First-principles data

Compound	Symmetry	Case	Method	r2SCAN+rVV10 n-type SBH with SrTiO3(001) using band edges from HSE06 [eV]	r2SCAN+rVV10 p-type SBH with SrTiO3(001) using band edges from HSE06 [eV]
FeNi3Si8	Pm-3m	partner: SrTiO3(001)	r2SCAN+rVV10 with HSE06's edges	0.70	2.65
InZr2SbTe2	P-4m2	partner: SrTiO3(001)	r2SCAN+rVV10 with HSE06's edges	1.68	1.67